Simulation summary

amorphous InGaZnO4, O atom (bonded to 1 In and 3 Zn; 2.97 Å from the defect) at an O vacancy (charge +2; the missing O was bonded to 1 In, 1 Ga and 1 Zn; nearest metals Ga at 2.1 Å, Zn at 2.1 Å, In at 2.5 Å, Ga at 3.0 Å and Zn at 3.4 Å) by LAK on r2SCAN geometries (remark: such values missed their lab check; a learned potential made the glass) -> quadrupole coupling C_Q of ¹⁷O 2.05 MHz
amorphous HfO2 with 6.7 OH/nm², reaction O-H* + Hf(NEtMe)4 → O-Hf(NEtMe)3* + HNEtMe (Hf(NEtMe)4 = tetrakis(ethylmethylamido)hafnium) at a full inhibitor layer of acetylacetone (enol) (bound by Hacac + OH* → C5H7O2* + H2O; 3.3 per nm²), less one molecule per cell,, 1.19 nm² cell, gas at 10 Pa by transition-state theory on rev-vdW-DF2//r2SCAN+rVV10 (remark: not checked against measurements; crowded by its periodic images; one patch of a glass that a learned potential made; with estimated vibrations) -> log10 of the net rate per site in s⁻¹, ignoring competing reactions (150 °C) -23.4, log10 of the net rate per site in s⁻¹, ignoring competing reactions (250 °C) -20.6, log10 of the net rate per site in s⁻¹, ignoring competing reactions (350 °C) -18.7